Calculated properties

Calculations on Hf0.5Zr0.5O2 with the monoclinic P21/c structure, N incorporated on 3.12% of anion sites, O-site vacancies (1.56%) providing charge compensation (coherent with the (111) plane of the polar phase at 0% biaxial strain, in its own most stable orientation, one SQS supercell (Hf16Zr16O61N2)) with DFT (LDA) (remark: not checked against measurements; the monoclinic phase is strongly distorted) yield an energy relative to the polar Pca21 film of 51.9 meV per formula unit.
With r2SCAN+rVV10, we obtain for Gd:HfO2 in the antipolar Pbca phase, 12.5 cation% Gd, with compensating V_O on 3.12% of O sites (coherent with the (001) plane of the polar phase at -2% biaxial strain, in its own most stable orientation, one SQS supercell (Hf28Gd4O62)) (remark: not checked against measurements) an energy relative to the polar Pca21 film of -34.7 meV per formula unit.
With DFT (r2SCAN), we obtain for the tetragonal (P42/nmc) phase of Hf0.5Zr0.5O2 doped with Ba on 3.12% of cation sites, with 1.56% of the O sites vacant for charge compensation (coherent with the (001) plane of the polar phase at 0% biaxial strain, in its own most stable orientation, one SQS supercell (Zr16Hf15BaO63)) (remark: the same calculation in r2SCAN+rVV10 missed its lab check; the tetragonal cell is distorted, and is tetragonal only on average) an energy relative to the polar Pca21 film of 59.0 meV per formula unit.
With DFT (r2SCAN), we obtain for antipolar orthorhombic (Pbca) HfO2 with In on 6.25% of the cation sites and compensating vacancies on 1.56% of the O sites (clamped to the polar phase's (001) plane at 0% biaxial strain, in its own lowest orientation, one quasi-random Hf30In2O63 cell) (remark: not checked against measurements) an energy relative to the polar Pca21 film of -11.3 meV per formula unit.
Calculations on polar orthorhombic (Pca21) HfO2 with Sn on 6.25% of the cation sites (coherent with the (111) plane of the polar phase at +2% biaxial strain, in its own most stable orientation, one SQS supercell (Hf30Sn2O64)) with r2SCAN+rVV10 (remark: not checked against measurements) yield an energy relative to the polar Pca21 film of 0.0 meV per formula unit.
With DFT-PBEsol, we obtain for Sn-doped t-ZrO2 (P42/nmc, 6.25% Sn on cation sites) (coherent with the (111) plane of the polar phase at -2% biaxial strain, in its own most stable orientation, one SQS supercell (Zr30Sn2O64)) (remark: the same calculation in r2SCAN+rVV10 missed its lab check; the tetragonal cell has distorted in this method) an energy relative to the polar Pca21 film of -2.5 meV per formula unit.
With DFT-PBEsol, we obtain for the tetragonal (P42/nmc) phase of HfO2 doped with Nd on 6.25% of cation sites, with 1.56% of the O sites vacant for charge compensation (coherent with the (111) plane of the polar phase at -2% biaxial strain, in its own most stable orientation, one SQS supercell (Hf30Nd2O63)) (remark: the same calculation in r2SCAN+rVV10 missed its lab check; the tetragonal cell is distorted, and is tetragonal only on average) an energy relative to the polar Pca21 film of 7.7 meV per formula unit.
Calculations on polar orthorhombic (Pca21) Hf0.5Zr0.5O2 with Er on 6.25% of the cation sites and compensating vacancies on 1.56% of the O sites (clamped to the polar phase's (111) plane at +2% biaxial strain, in its own lowest orientation, one quasi-random Hf15Zr15Er2O63 cell) with DFT-PBEsol (remark: not checked against measurements) yield an energy relative to the polar Pca21 film of 0.0 meV per formula unit.